formula & functional & remark & k$_{terrace}$ per path for hopping (T = 25 °C) [s⁻¹] & k$_{terrace}$ per path for hopping (T = 100 °C) [s⁻¹] & k$_{terrace}$ per path for hopping (T = 250 °C) [s⁻¹] & k$_{terrace}$ per path for hopping (T = 400 °C) [s⁻¹] \\
\hline
single Cu adatom at a close-packed step on Cu(100) with Ru in every other edge site & transition-state theory on r2SCAN+rVV10 with PBEsol's prefactor & this method missed its lab check on barriers; the added element's arrangement is assumed & 140 & 17000 & 4.2e+06 & 9e+07 \\
single W adatom at a triangular-microfacet step edge (B step) on the (111) face of Rh & transition-state theory on r2SCAN+rVV10 with PBEsol's prefactor & this method missed its lab check on barriers; the adatom is metastable, as it's lower once it enters or rearranges the surface; the slab's magnetism may be an artefact & 59000 & 2e+06 & 1.2e+08 & 1.1e+09 \\